Calculated properties

r2SCAN on HSE06 geometries run on monoclinic HfO₂, Sn-N pair (Sn_{Hf}–N_{O}), charge +2, spin 1/2, on the O site with 3 Hf at a mean 2.08 Å, about C1 symmetry, nucleus: O with 3 Hf at 2.05 to 2.15 Å, 2.6 Å from the atom with the most spin (remark: in a test radical the isotropic part was over 25% off the all-electron value) finished: isotropic ¹⁷O hyperfine coupling a = -8.53 MHz, axial ¹⁷O hyperfine coupling b (A∥ = a + 2b) = -6.12 MHz